According to HSE, the (01-1) face of švenekite (monocalcium arsenate) (H (out of HO) termination above O (out of HO), O, half a plane of H, As, H (out of HO), O, O (out of HO) and O, from the bulk band edges) has an electron affinity of 2.28 eV.
At the HSE level, the (001) surface of MgSn2O3 (space group Pnma) (ending in O over Sn, from the bulk band edges) shows an electron affinity of 3.41 eV.
At the HSE level, the (110) surface of Li2AgSb (space group F-43m) (ending in Li2AgSb over Li2AgSb, from the bulk band edges) shows an electron affinity of 2.99 eV.
At the HSE level, the (10-14) surface of LaSb5O12 (space group R-3m) (ending in half a plane of Sb over SbO, from the bulk band edges) shows an electron affinity of 2.67 eV.